First-principles data

| compound | space group | functional | photon energy hν at the 1 per micron onset of direct absorption [eV] | theoretical absorption onset relative to the band gap [eV] | photon energy hν at the 10 per micron onset of direct absorption [eV] | direct contribution to the absorption coefficient at 589 nm [per μm] | theoretical maximum power conversion efficiency of a 0.5 μm thick solar cell from direct absorption [%] |
|---|---|---|---|---|---|---|---|
| Cu(CO)(HSO₄) | P2₁/c | r2SCAN+rVV10 shifted to the HSE06 gap | 5.27 | 0.19 | 5.43 | 0.00 | 0.0 |
| RbPF₆ | R3̄m | r2SCAN shifted to the HSE06 gap | 10.92 | 0.96 | 11.31 | 0.00 | 0.0 |